Simulation summary

When an isolated pair of neutral He and Ba atoms (lowest electronic state found) is calculated with scalar-relativistic r²SCAN, the energy gap between the two lowest electronic configurations found at 0.8 Å is 0.21 eV, the energy gap between the two lowest electronic configurations found at 0.9 Å is 0.17 eV, the energy gap between the two lowest electronic configurations found at 1 Å is 0.10 eV, the energy gap between the two lowest electronic configurations found at 1.1 Å is 0.04 eV, the energy gap between the two lowest electronic configurations found at 1.2 Å is 0.01 eV and the energy gap between the two lowest electronic configurations found at 1.3 Å is 0.06 eV.
When a pair of neutral Be and Re atoms in vacuum (lowest electronic state found) is calculated with scalar-relativistic r²SCAN, the energy gap between the two lowest electronic configurations found at 1.1 Å is 0.77 eV, the energy gap between the two lowest electronic configurations found at 1.6 Å is 0.93 eV, the energy gap between the two lowest electronic configurations found at 1.8 Å is 0.40 eV and the energy gap between the two lowest electronic configurations found at 2 Å is 0.16 eV.
We ran scalar-relativistic r²SCAN on an isolated pair of neutral In and La atoms (lowest electronic state found) and found that its energy gap between the two lowest electronic configurations found at 0.35 Å is 0.14 eV, its energy gap between the two lowest electronic configurations found at 0.6 Å is 0.11 eV, its energy gap between the two lowest electronic configurations found at 0.7 Å is 0.79 eV, its energy gap between the two lowest electronic configurations found at 0.8 Å is 0.44 eV, its energy gap between the two lowest electronic configurations found at 1 Å is 0.41 eV and its energy gap between the two lowest electronic configurations found at 1.1 Å is 0.93 eV.
When a pair of neutral Se and Lu atoms in vacuum (lowest electronic state found) is calculated with scalar-relativistic r²SCAN, the energy gap between the two lowest electronic configurations found at 0.6 Å is 0.09 eV, the energy gap between the two lowest electronic configurations found at 0.8 Å is 0.66 eV, the energy gap between the two lowest electronic configurations found at 0.9 Å is 0.60 eV, the energy gap between the two lowest electronic configurations found at 1.1 Å is 0.52 eV, the energy gap between the two lowest electronic configurations found at 1.2 Å is 0.12 eV and the energy gap between the two lowest electronic configurations found at 1.3 Å is 0.39 eV.